Ge-O bond breaking by HF(aq) in GeO₂ modeled as a Ge(OH)₂F-OGe(OH)₃ cluster (explicit solvation by 3 further H2O, 1 mol dm⁻³ etchant, associative mechanism as an alternative to the lowest route found) was studied in ωB97M-V/C-PCM//B3LYP-D4 (remark: this method missed its lab check), where its Gibbs energy barrier at 25 °C (largest rise from the reactants or any minimum reached first) equals 28.6 kJ/mol.
H₂S on AlN(0001) with 0.75 F per top Al atom (coverage 1.00 × 10¹⁴ cm⁻², molecular state) was studied in r²SCAN+rVV10 (remark: the slab has an unscreened polarization field; a bond of the surface opens), where its net Bader charge on the adsorbate equals 0.07 e and its vacuum level shift on adsorption equals 0.43 eV.